With r2SCAN, we obtain for rutile niobium dioxide (P42/mnm) a nearest-neighbour Nb–O distance of 2.01 angstrom. Calculations on Ga2TiO5 (Cmcm) with r2SCAN yield a nearest-neighbour Ti–O distance of 1.85 angstrom and a nearest-neighbour Ga–O distance of 1.90 angstrom. With r2SCAN, we obtain for LuCuAs2 (P4/nmm) a nearest-neighbour Cu–As distance of 2.49 angstrom, a closest As–As contact distance of 2.71 angstrom and a nearest-neighbour Lu–As distance of 2.89 angstrom. Calculations on face-centered cubic tin with r2SCAN yield a closest Sn–Sn contact distance of 3.38 angstrom. With r2SCAN, we obtain for cherepanovite (rhodium monoarsenide) a nearest-neighbour Rh–As distance of 2.42 angstrom. With r2SCAN+rVV10, we obtain for Bi4Te5S (Cm) a nearest-neighbour Bi–S distance of 2.72 angstrom and a nearest-neighbour Bi–Te distance of 3.04 angstrom. With r2SCAN+rVV10, we obtain for Ca5Te4Se (Immm) a nearest-neighbour Ca–Se distance of 3.01 angstrom and a nearest-neighbour Ca–Te distance of 3.12 angstrom. With r2SCAN, we obtain for BaRh2P2 (I4/mmm) a nearest-neighbour Rh–P distance of 2.34 angstrom and a nearest-neighbour Ba–P distance of 3.39 angstrom. Calculations on U(BH4)4 (Cmcm) with r2SCAN+rVV10 yield a nearest-neighbour B–H distance of 1.19 angstrom and a nearest-neighbour U–H distance of 2.28 angstrom. With r2SCAN+rVV10, we obtain for niobium tetrabromide (C2/m) a nearest-neighbour Nb–Br distance of 2.47 angstrom. With r2SCAN, we obtain for ThCr2Si2-type LaNi2As2 a nearest-neighbour Ni–As distance of 2.36 angstrom and a nearest-neighbour La–As distance of 3.23 angstrom. Calculations on plutonium(III) oxysulfide (P-3m1) with r2SCAN yield a nearest-neighbour Pu–O distance of 2.35 angstrom and a nearest-neighbour Pu–S distance of 2.95 angstrom. Calculations on Sr6Ru3O14 (P3) with r2SCAN yield a nearest-neighbour Ru–O distance of 1.78 angstrom and a nearest-neighbour Sr–O distance of 2.40 angstrom. With r2SCAN+rVV10, we obtain for In4SbAs3 (P-43m) a nearest-neighbour In–As distance of 2.65 angstrom and a nearest-neighbour In–Sb distance of 2.77 angstrom. With r2SCAN+rVV10, we obtain for BiSnBS4 (P21) a nearest-neighbour B–S distance of 1.80 angstrom, a nearest-neighbour Bi–S distance of 2.60 angstrom and a nearest-neighbour Sn–S distance of 2.67 angstrom. Calculations on norbergite-type Fe3BO6 with r2SCAN+U yield a nearest-neighbour B–O distance of 1.44 angstrom and a nearest-neighbour Fe–O distance of 1.87 angstrom.